Task: estimate the r2SCAN result for tetragonal Rh4Sc2CaGe3 (space group P-4m2).
Answer: magnetization M 0.00 μB per atom

Q: What does r2SCAN give for tetragonal Ga2Cu2Sm (space group I4/mmm) (remark: 4f moments left out)?
A: The magnetization M is 0.00 μB per atom.